crystal & symmetry & case & theory & remark & result \\
\hline
FeBiLaScO$_{6}$ & R3 & - & DFT (PBE) & not the ground state; doubtful: it includes the strain energy of another functional's geometry & energy of mixing ΔE$_{mix}$ (reference states: ScBi$_{2}$FeO$_{6}$ and ScLa$_{2}$FeO$_{6}$, both in space group R3) -19.55 meV atom⁻¹ \\
GaIn$_{3}$TeSe$_{3}$ & P3m1 & - & PBE+D3(BJ) & - & lattice parameter a 4.034 Å; c lattice constant 16.55 Å; density 5.542 g/cc; mean nearest-neighbor separation 2.645 Å; average distance from Ga to its 4 nearest neighbors 2.573 Å \\
B2 FeCo(110) slab & Pm$\bar{3}$m & 6.0 Å film & DFT (PBE) & - & workfunction 4.83 eV \\
Hf$_{4}$CN$_{3}$ & C2/m & Zr$_{Hf}$ (next to 1 C and 5 N), 6.25% Zr & r2SCAN meta-GGA & - & density of states within about 0.4 eV of the Fermi energy 0.256 states/eV per atom \\